Calculated properties

r²SCAN run on rhombohedral Ti3Mo2Ru2 (R-3m), (01-12) surface finished: E_vac − EF = 3.41 eV
r²SCAN run on monoclinic Ta15C13 (C2/m), (133) surface finished: E_vac − EF = 3.58 eV
r²SCAN run on Heusler Rh2MnSn, (110) surface finished: E_vac − EF = 4.59 eV
r²SCAN run on rhombohedral Cu3Zn2Al3 (R-3m), (10-14) surface finished: E_vac − EF = 4.16 eV
r²SCAN run on cubic antiperovskite Ni3GaN, (310) surface, no spin finished: E_vac − EF = 4.79 eV
r²SCAN run on orthorhombic MnSi2 (Fddd), (001) surface finished: E_vac − EF = 4.05 eV
r²SCAN run on D022 TaPt3, (116) surface finished: E_vac − EF = 4.80 eV
r²SCAN run on tetragonal Cr2Si (I4/mcm), (312) surface finished: E_vac − EF = 4.38 eV
r²SCAN+D4 run on monoclinic Ti2Sb3S4 (P21/m), (001) surface finished: E_vac − EF = 5.76 eV
r²SCAN run on hexagonal AcAl2 (P6/mmm), (10-11) surface finished: E_vac − EF = 3.54 eV
r²SCAN run on TlHf2S4 (Pnma), (100) surface finished: E_vac − EF = 3.53 eV
r²SCAN run on rhombohedral Sc3ZrN (R-3m), (0001) surface finished: E_vac − EF = 3.68 eV
r²SCAN run on cubic LiMgPt2 (Fm-3m), (331) surface finished: E_vac − EF = 4.07 eV
r²SCAN+rVV10 run on orthorhombic Hf2Zr4AgHg (Pmmm), (210) surface finished: E_vac − EF = 3.80 eV
r²SCAN run on YPdIn2 (Cmcm), (112) surface finished: E_vac − EF = 4.03 eV
r²SCAN run on Mn2Al2Ge (P4/nmm), (001) surface finished: E_vac − EF = 4.73 eV
r²SCAN run on γ''-NbNi3, (110) surface, no spin finished: E_vac − EF = 4.58 eV
r²SCAN run on tetragonal TmRh2Ge2 (I4/mmm), (001) surface, another cut finished: E_vac − EF = 2.89 eV
r²SCAN run on tetragonal ScWN (P4/nmm), (110) surface finished: E_vac − EF = 4.12 eV
r²SCAN run on rhombohedral Y6Pt7Ag (R-3), (3-2-12) surface finished: E_vac − EF = 3.53 eV
r²SCAN run on orthorhombic RhPt6Ge (Cmcm), (151) surface finished: E_vac − EF = 5.28 eV
r²SCAN run on Cr2GeO6 (Cmmm), (100) surface finished: E_vac − EF = 6.72 eV
r²SCAN run on monoclinic Y3Pt4Al7 (C2/m), (112) surface finished: E_vac − EF = 4.06 eV
r²SCAN run on tetragonal ScPt5Ge (P4/mmm), (111) surface finished: E_vac − EF = 4.92 eV